DFT results

When the (11-23) surface of YSc3(BO3)4 [R32] (ending in O over 2 O and B, from the bulk band edges) is calculated with DFT-r2SCAN, the ionisation energy is 7.06 eV.
We ran DFT-HSE06 on a molybdenum vacancy in MgMo3S4 [P-1, triclinic] (Wyckoff position 2i (0.46, 0.1, 0.77)) (remark: further charges may be stable) and found that its acceptor ionization energy (0/−) is 0.63 eV, its E_CBM - E(0/−) is 1.26 eV, its E(−/2−) - E_VBM is 1.37 eV and its E_CBM - E(−/2−) is 0.52 eV.
When Nb on Ti's site in tetragonal PbTiO3 [P4mm] is calculated with DD-RSH-CAM (remark: further charges may be stable), the E(+/0) - E_VBM is 2.75 eV and the donor ionization energy (+/0) is 1.10 eV.
We ran r2SCAN+rVV10 on a neutral selenium vacancy in Bi8Se3 [R-3m, rhombohedral] (6c position, (x, y, z) = (0, 0, 0.28), selenium-rich environment) (remark: ends as Bi on Se's site beside a vacancy of Bi) and found that its formation enthalpy is 1.52 eV.
We ran DFT-r2SCAN on a (1 0 0) slab of LiBeAs [P4/nmm, tetragonal] (terminated by LiBeAs over LiBeAs) and found that its Δz of surface Li (positive away from the slab center) is -0.14 Å, its Δz of surface Be (positive away from the slab center) is -0.28 Å and its Δz of surface As (positive away from the slab center) is 0.06 Å.
When a (0 1 0) slab of FeVO4·H2O [P-1, triclinic] (terminated by H (out of OH) over O, H, O (out of OH) and Fe) is calculated with r2SCAN+U, the surface energy σ is 0.43 J m⁻².
When an indium atom occupying a hafnium lattice site complexed with a titanium atom occupying a hafnium lattice site in monoclinic hafnium oxide [P2_1/c, monoclinic] is calculated with DFT-r2SCAN, the association energy for In(Hf)⁻ + Ti(Hf)⁰ -> (In(Hf)-Ti(Hf))⁻ (positive = bound) is 0.15 eV, the association energy for In(Hf)⁻ + Ti(Hf)⁻ -> (In(Hf)-Ti(Hf))²⁻ (positive = bound) is -0.14 eV and the association energy for In(Hf)⁻ + Ti(Hf)²⁻ -> (In(Hf)-Ti(Hf))³⁻ (positive = bound) is -0.32 eV.
When interstitial H in scheelite-type CaMoO4 [I41/a] is calculated with r2SCAN with HSE06 band edges, the E(+/0) - E_VBM is 3.75 eV, the donor ionization energy (+/0) is 1.13 eV, the acceptor ionization energy (0/−) is 4.66 eV and the E_CBM - E(0/−) is 0.22 eV.
When an oxygen vacancy in MgSn2O3 [Pnma, orthorhombic] (Wyckoff site 4c, atomic coordinates 0.09, 0.25, 0.05) is calculated with r2SCAN with HSE06 band edges (remark: further charges may be stable), the unpaired electron number in the q = +2 state is 0.00, the unpaired electron number in the q = +1 state is 1 and the unpaired electron number in the q = 0 state is 0.00.
When the (100) surface of VMo2S4 [C2/m] (ending in S over V) is calculated with DFT-r2SCAN, the E_vac − EF is 5.87 eV.
When a fluorine atom occupying an oxygen lattice site complexed with a magnesium atom occupying a zirconium lattice site in baddeleyite (zirconia) is calculated with PBE0 (remark: the host may rearrange around F_O–Mg_Zr(+1)), the association energy for F(O)⁺ + Mg(Zr)⁰ -> (F(O)-Mg(Zr))⁺ (positive = bound) is 0.47 eV.
We ran PBE0 on a boron atom occupying a silicon lattice site complexed with a carbon atom occupying a nitrogen lattice site in sinoite (disilicon dinitride oxide) (remark: B_Si–C_N(+2) has rearranged away from the named sites; the host may rearrange around B_Si–C_N(+2); B_Si–C_N can rearrange into a lower defect) and found that its E(2+/0) - E_VBM is 1.43 eV.
We ran DFT-r2SCAN on the (001) surface of Sc3Fe2Si3 [Cmcm] (ending in Sc over Fe) and found that its E_vac − EF is 3.32 eV.
When an yttrium vacancy in strontium yttrium oxide (SrY2O4) [Pnma, orthorhombic] (Wyckoff site 4c, atomic coordinates 0.08, 0.25, 0.39) is calculated with DFT-HSE06 (remark: further charges may be stable), the E(+/2−) - E_VBM is 1.07 eV, the E_CBM - E(+/2−) is 4.27 eV, the E(2−/3−) - E_VBM is 1.52 eV and the E_CBM - E(2−/3−) is 3.82 eV.
When a substitutionally disordered alloy of LuV0.75Co0.25O3 [Pnma, orthorhombic] is calculated with r2SCAN+U, the atomic volume is 10.9 Å^3/atom.
We ran DFT-HSE06 on a (0 0 1) slab of BaFe2(PO4)2 [P1, triclinic] (terminated by Fe over 3 O, from the bulk band edges) and found that its ionisation energy is 5.66 eV.
We ran r2SCAN with HSE06 band edges on a chromium atom occupying a zinc lattice site in zinc selenide (ZnSe) (in the growth regime where the defect forms most readily) and found that its formation energy ΔEf with the Fermi level at the center of the bandgap is 0.85 eV.
We ran DFT-r2SCAN on a (10-11) slab of Sc3ZrSn2C2 [P3m1, trigonal] (terminated by Sn over Sc and C and, on the other side, terminated by Sc over C) and found that its γ_avg is 1.47 J m⁻² and its mean tensile surface stress averaged over in-plane directions is 1.3 N/m.
When a europium atom occupying a silver lattice site in AgGaSiSe4 [I-4, tetragonal] is calculated with r2SCAN+rVV10 with HSE06 band edges, the E(+/−) - E_VBM is 1.97 eV and the E_CBM - E(+/−) is 0.67 eV.
When a (10-14) slab of MnGe(BO3)2 [R-3, rhombohedral] (terminated by O over O and B, from the bulk band edges) is calculated with r2SCAN+U, the CBM depth below vacuum is 3.12 eV.
When cubic Hf3N4 [I-43d] is calculated with DFT-r2SCAN, the energy above the convex hull is 87 meV atom⁻¹, the E_coh per atom is 7.25 eV/atom, the density ρ is 13.02 g/cc and the E_form (SOC) is -1.784 eV/atom. As measured, it has a density of 13.06 g/cm³ (cubic (c-Hf3N4)).
When Si in dilute solid solution in ScCo3C [Pm-3m, cubic] is calculated with DFT-r2SCAN (remark: it replaces Sc; with a chemical potential of -0.83 eV for the replaced atom), the E_sol relative to the pure solute element is 0.31 eV.
We ran r2SCAN+U on a (0 1 0) slab of orthorhombic perovskite CaCrO3 (terminated by O over Cr, from the bulk band edges) and found that its CBM depth below vacuum is 5.28 eV.
We ran DFT-r2SCAN on a (2 0 -1) slab of BiMoO4F [C2/m, monoclinic] (terminated by O over Bi, from the bulk band edges) and found that its CBM depth below vacuum is 3.38 eV.